DFT results

formula & symmetry & system & method & remark & surface energy [J/m²] \\
\hline
TiNbGa$_2$ & Pmmm & (110) surface, 4.5 Å thick & PW91 & doubtful: it includes the strain energy of another functional's geometry & 1.37 \\
Pb$_2$SeTe & Pmc2$_1$ & (010) surface, 22.6 Å thick & DFT (PBE) & doubtful: it includes the strain energy of another functional's geometry & 0.24 \\
HgZnSe$_2$ & P3m1 & (11-20) surface, 4.1 Å thick & PET-OMAD-S (machine-learned potential) & - & 0.19 \\
TaInS$_2$ & P-6m2 & (11-20) surface, 8.2 Å thick & DFT (PBE) & doubtful: it includes the strain energy of another functional's geometry & 1.15 \\